Calculated properties

* Ge(111) covered by 1 ML Br (one per top Ge atom), etch step (*Ge)3GeBr + NH3(g) → (*Ge)3Ge(NH2) + HBr(g) (NH3 replacing Br), simulation cell with a 1.25 nm² cross-section parallel to the surface: RPBE//r2SCAN+rVV10 (remark: not checked against measurements) adsorption energy before reaction (negative if bound) 0.04 eV
* α-cristobalite SiO2(101) with 4.9 single silanols per nm², etch step (*O)SiF2(CH3) + H2O(g) → *OH + SiF2(CH3)(OH)(g) (H2O breaking the last Si-O back bond), 1.63 nm² cell: HSE06-D3(BJ)//r2SCAN+rVV10 (remark: not checked against measurements) adsorption energy before reaction (negative if bound) -0.65 eV, reaction energy (from the separated reactants to the separated products) 0.41 eV, reaction energy (from the separated reactants to the adsorbed products, before desorption) -0.31 eV, desorption energy of the gaseous product 0.72 eV